Computed values

Task: estimate the r2SCAN0 result for ordered Cs0.5K0.5CaF3 in P4/mmm.
Answer: mean atomic volume 18 Å³ per atom